Calculated properties

LC-ωPBE-D3(BJ)/SMD//B3LYP-D4 with no outer waters gives the aqueous conversion of [Sn(C5H7O2)(H2O)2]⁺ (distorted seesaw, singlet, ligand bound by 2 carbonyl O) to [Sn(C5H7O2)(H2O)]⁺ (trigonal pyramidal, singlet, ligand bound by 2 carbonyl O) (balanced by liquid water; ligand, in any protonation state: acetylacetonate) (remark: not checked against measurements) a standard Gibbs energy change at 25 °C of 2.1 kJ/mol.
LC-ωPBE-D3(BJ)/SMD//B3LYP-D4 with no outer waters predicts that the aqueous-phase transformation of octahedral [SnCl2(OH)3(H2O)]⁻ (S = 0) into trigonal bipyramidal [SnCl2(OH)3]⁻ (S = 0) (balanced by liquid water) (remark: not checked against measurements) has a standard Gibbs energy change at 25 °C of -5.2 kJ/mol.
r2SCAN-D4/SMD//B3LYP-D4 with no outer waters gives the aqueous conversion of [Ca(HO2)(OH)(H2O)5] (distorted pentagonal bipyramidal, singlet, ligand bound by 1 OH, protonated at coordinated O) to [Ca(HO2)(OH)(H2O)6] (square antiprismatic, singlet, ligand bound by 1 O, protonated at O) (balanced by liquid water; ligand, in any protonation state: peroxide) (remark: not checked against measurements) a standard Gibbs energy change at 25 °C of 12.7 kJ/mol.
r2SCAN-D4/SMD//B3LYP-D4 with no outer waters predicts that the aqueous conversion of [Cd(C2H8N2)(H2O)4]²⁺ (octahedral, singlet, ligand bound by 2 amine N) to [Cd(C2H8N2)(H2O)3]²⁺ (trigonal bipyramidal, singlet, ligand bound by 2 amine N) (balanced by liquid water; ligand, in any protonation state: ethylenediamine) (remark: not checked against measurements) has a standard Gibbs energy change at 25 °C of 9.5 kJ/mol.
ωB97M-V/SMD//B3LYP-D4 with 12 explicit outer waters and a learned potential's vibrations predicts that the aqueous conversion of [Hg(C2H3N3)(OH)(H2O)2]⁺ (seesaw, singlet, ligand bound by 1 ring N, protonated at ring N) to [Hg(C2H3N3)(OH)(H2O)3]⁺ (trigonal bipyramidal, singlet, ligand bound by 1 ring N, protonated at ring N) (balanced by liquid water; ligand, in any protonation state: 1,2,4-triazole) (remark: not checked against measurements; unsure by about 10 kJ/mol) has a standard Gibbs energy change at 25 °C of 13.0 kJ/mol.
r2SCAN-D4/SMD//B3LYP-D4 with no outer waters predicts that the aqueous conversion of [Mn(H2O)6]²⁺ (octahedral, sextet) to [Mn(H2O)5]²⁺ (trigonal bipyramidal, sextet) (balanced by liquid water) (remark: not checked against measurements) has a standard Gibbs energy change at 25 °C of 19.7 kJ/mol.
PBE0-D3(BJ)/SMD//B3LYP-D4 with no outer waters predicts that the aqueous conversion of [Zn(H2PO4)(H2O)5]⁺ (octahedral, singlet, ligand bound by 1 phosphoryl O, protonated at phosphoryl O ×2) to [Zn(H2PO4)(H2O)4]⁺ (trigonal bipyramidal, singlet, ligand bound by 1 phosphoryl O, protonated at phosphoryl O ×2) (balanced by liquid water; ligand, in any protonation state: phosphate) (remark: not checked against measurements) has a standard Gibbs energy change at 25 °C of 9.0 kJ/mol.
ωB97M-V/SMD//B3LYP-D4 with 12 explicit outer waters and a learned potential's vibrations gives the aqueous conversion of [In(S2O3)(H2O)5]⁺ (octahedral, singlet, ligand bound by 1 S) to [In(S2O3)(H2O)6]⁺ (pentagonal bipyramidal, singlet, ligand bound by 1 S) (balanced by liquid water; ligand, in any protonation state: thiosulfate) (remark: not checked against measurements; unsure by about 10 kJ/mol; a structure keeps a stray imaginary mode) a standard Gibbs energy change at 25 °C of 7.0 kJ/mol.